| crystal | symmetry | theory | remark | magnetic moment [μB per atom] |
|---|---|---|---|---|
| Tm2In3 | Fdd2 | r²SCAN | 4f moments left out | 0.00 |
| Ho3O4Cl | Cmcm | r2SCAN+rVV10 | 4f moments left out | 0.00 |
| MgBe2Te3 | Cmc2_1 | r²SCAN | - | 0.00 |
| MgMnTi2O6 | R3 | r2SCAN+U | - | 0.00 |
| orthorhombic LaGaO3 | Pnma | r²SCAN | - | 0.00 |
| HfRh3 | Pm-3m | r²SCAN | - | 0.00 |
| tsumoite (BiTe) | - | optB86b-vdW | - | 0.00 |
| B1 LiCl | - | r2SCAN+rVV10 | - | 0.00 |
| RaSbO2Cl | Cmcm | r2SCAN+rVV10 | - | 0.00 |
| MnSc2Se2S2 | Imma | r²SCAN | - | 0.00 |
| Cs2ZrO3 | Cmcm | HSE | - | 0.00 |
| NiAs-type CuSn | - | r²SCAN | - | 0.00 |
| TiTaAl6 | P4/mmm | r²SCAN | - | 0.00 |
| La2Rh6B | Fm-3m | GGA-PBEsol | - | 0.00 |
| Hg3Bi4Sb2 | P-1 | r2SCAN+rVV10 | - | 0.00 |
| K3Na(SO4)2 | P-3m1 | r²SCAN | - | 0.00 |
| CrWSe4 | P-6m2 | r2SCAN+rVV10 | the magnetic order is undecided | 0.00 |
| Mg2Cr3O8 | P63mc | HSE | the magnetic order is undecided | 0.46 |
| SmCr4Al8 | I4/mmm | r²SCAN | 4f moments left out | 0.00 |
| Cu2ZnIn2S5 | Cm | r²SCAN | - | 0.00 |
| YThCo4B4 | P4/mmm | r²SCAN | - | 0.00 |
| IrOs3Te8 | R-3 | r2SCAN+rVV10 | - | 0.00 |
| Ba4OCl6 | P6_3mc | HSE | - | 0.00 |
| Ho4PdGa12 | Im-3m | r²SCAN | 4f moments left out | 0.00 |
| Mg2SnSiN4 | I-42m | r2SCAN+rVV10 | - | 0.00 |
| inverse spinel Zn2SnO4 | Imma | r²SCAN | - | 0.00 |
| LiScSe2 | R-3m | r2SCAN+rVV10 | - | 0.00 |
| Mn3Co4Al | I4/mmm | r²SCAN | - | 1.50 |
| Y3CdN | Imma | r²SCAN | - | 0.00 |
| CuInTeS | I212121 | r2SCAN+rVV10 | - | 0.00 |
| NbCoAs | Pnma | r2SCAN+rVV10 | - | 0.27 |
| Rb2CoPd2S4 | C2/m | HSE | - | 0.00 |